First-principles data

| formula | symmetry | functional | result |
|---|---|---|---|
| C$_{14}$H$_{13}$ClO$_{4}$ | P$\bar{1}$ | r2SCAN+rVV10 shifted to the HSE06 gap | refractive index at 589 nm in a direction 52° from the a axis 1.63; refractive index at 589 nm in a direction 46° from the a axis 1.77; refractive index at 589 nm for light polarized at 30° to b 1.92 |
| LaBiV2O8 | I-4m2 | r2SCAN shifted to the HSE06 gap + spin-orbit coupling | n$_{o}$(589 nm) 2.15; n (E ∥ c, λ = 589 nm) 2.39 |
| Cs$_{2}$MoS$_{4}$ | Pnma | r2SCAN+rVV10 shifted to the HSE06 gap | real part of the refractive index for E ∥ a at 589 nm 2.48; index of refraction along b at a wavelength of 589 nm 2.52; n (E ∥ c, λ = 589 nm) 2.52 |
| Hf$_{2}$PdRuSb$_{2}$ | I$\bar{4}$2d | r2SCAN shifted to the HSE06 gap | n$_{o}$(589 nm) 5.08; n (E ∥ c, λ = 589 nm) 5.10 |
| C$_{9}$H$_{11}$ClCuN$_{6}$ | Pmn2$_{1}$ | r2SCAN+rVV10 shifted to the HSE06 gap | real part of the refractive index for E ∥ a at 589 nm 1.72; index of refraction along b at a wavelength of 589 nm 1.81; n (E ∥ c, λ = 589 nm) 1.62 |
| NiS$_{2}$ | R$\bar{3}$m | r2SCAN+rVV10 shifted to the HSE06 gap | n$_{o}$(589 nm) 4.54; n (E ∥ c, λ = 589 nm) 3.67 |
| CrMg$_{3}$N$_{3}$ | Cmcm | r2SCAN shifted to the HSE06 gap | real part of the refractive index for E ∥ a at 589 nm 2.59; index of refraction along b at a wavelength of 589 nm 2.76; n (E ∥ c, λ = 589 nm) 5.79 |
| Br$_{8}$CaPb$_{2}$Sr | P2/m | r2SCAN shifted to the HSE06 gap + spin-orbit coupling | RI at 589 nm (37° from the c axis) 2.05; refractive index at 589 nm in a direction 37° from the a axis 2.09; index of refraction along b at a wavelength of 589 nm 2.12 |
| Ga2ZrBr6 | P21/c | r2SCAN+rVV10 shifted to the HSE06 gap | index of refraction along b at a wavelength of 589 nm 2.39; refractive index at 589 nm normal to the ab plane 2.42; real part of the refractive index for E ∥ a at 589 nm 2.51 |
| Br$_{4}$Cs$_{3}$I$_{3}$Pb$_{2}$ | Immm | r2SCAN shifted to the HSE06 gap + spin-orbit coupling | real part of the refractive index for E ∥ a at 589 nm 2.27; index of refraction along b at a wavelength of 589 nm 2.74; n (E ∥ c, λ = 589 nm) 2.26 |
| BaCo$_{2}$O$_{8}$P$_{2}$ | P$\bar{3}$ | r2SCAN+U shifted to the HSE06 gap | n$_{o}$(589 nm) 1.63; n (E ∥ c, λ = 589 nm) 1.64 |
| BiNSr$_{3}$ | P6$_{3}$/mmc | r2SCAN shifted to the HSE06 gap + spin-orbit coupling | n$_{o}$(589 nm) 3.54; n (E ∥ c, λ = 589 nm) 3.38 |
| C12H16Cl4N2O6Pt | P-1 | r2SCAN+rVV10 shifted to the HSE06 gap | RI at 589 nm (44° from the c axis) 1.67; refractive index at 589 nm in a direction 27° from the a axis 1.94; index of refraction at 589 nm for light polarized almost perpendicular to the ac-plane 1.99 |
| SrIn2S4 | Cmcm | r2SCAN shifted to the HSE06 gap | real part of the refractive index for E ∥ a at 589 nm 3.02; index of refraction along b at a wavelength of 589 nm 2.85; n (E ∥ c, λ = 589 nm) 3.00 |
| C$_{6}$H$_{20}$N$_{2}$O$_{9}$Pt | P$\bar{1}$ | r2SCAN+rVV10 shifted to the HSE06 gap | refractive index at 589 nm for light polarized at 43° to b 1.65; refractive index at 589 nm for light polarized at 47° to b 1.67; RI at 589 nm (15° from the c axis) 1.72 |
| LaSbO3 | R3m | r2SCAN shifted to the HSE06 gap | n$_{o}$(589 nm) 1.95; n (E ∥ c, λ = 589 nm) 1.90 |